DFT results

## reaction Sc(Me-amd)2* → Sc(Me-amd)* + Me-amd* on Sc/Si-terminated ScSi(010) (axes c < a < b), Me-amd: N,N'-dimethylacetamidinate
rev-vdW-DF2 results
remark: this method puts whole depositions too far uphill
reaction energy at infinite separation of the adsorbed species: 1.28 eV

## H/Ge(110), reaction GeH3(g) + H* → GeH4(g) (abstraction by a radical) at a surface Ge atom, 1.36 nm² cell
r²SCAN+rVV10 results
remark: not checked against measurements
ΔE_rxn from the separated reactants to the separated products: -0.58 eV
pre-desorption reaction energy, from separated reactants to adsorbed products: -0.74 eV
E_des (product): 0.16 eV

## the reaction PH* → H* + P* on Cu(111)
r²SCAN+rVV10//rev-vdW-DF2 results
remark: not checked against measurements
reaction energy at infinite separation of the adsorbed species: -0.11 eV

## HCOOH/InP(110), clean surface, coverage 0.68 per nm², intact
r²SCAN+rVV10 results
q_ads (Bader, net): -0.06 e
ΔE_vac on adsorption: -0.31 eV